DFT results

orthorhombic NaGe2N3 (No. 36), wavelength: 355, thickness: 2000, diameter: 50, bias: 3, gap: HSE06, bands: semilocal; a photodiode's simulation (drift-diffusion, with HSE06's gap and AMSET on r²SCAN's bands); QE (λ = 355 nm): 0.00 %; product of 3 dB bandwidth and QE: 0.00 GHz
As16S17 (P1), wavelength: 355, thickness: 2000, diameter: 50, bias: 3, gap: HSE06, bands: semilocal; a photodiode's simulation (drift-diffusion, with HSE06's gap and AMSET on r²SCAN's bands); QE (λ = 355 nm): 100 %
tetragonal BeZn3S4 (No. 121), wavelength: 355, thickness: 2000, diameter: 50, bias: 3, gap: HSE06, bands: semilocal; a photodiode's simulation (drift-diffusion, with HSE06's gap and AMSET on r²SCAN's bands); QE (λ = 355 nm): 0.00 %; product of 3 dB bandwidth and QE: 0.00 GHz
cubic ordered Mg0.75Zn0.25Te (No. 215); a photodiode's simulation (drift-diffusion, with HSE06's gap and AMSET on r²SCAN's bands); QE (λ = 355 nm): 100 %
orthorhombic ordered Mg0.5Zn0.5S (No. 33), wavelength: 355, thickness: 2000, diameter: 80, bias: 5, gap: HSE06, bands: semilocal; a photodiode's simulation (drift-diffusion, with HSE06's gap and AMSET on r²SCAN's bands); QE (λ = 355 nm): 0.00 %; product of 3 dB bandwidth and QE: 0.00 GHz
cubic ZnCa3Te4 (No. 215), wavelength: 355, thickness: 2000, diameter: 80, bias: 5, gap: HSE06, bands: semilocal, shift: 0.76; a photodiode's simulation (drift-diffusion from r²SCAN+rVV10 and HSE06, with an input set by hand) (remark: with an input set by hand); QE (λ = 355 nm): 100 %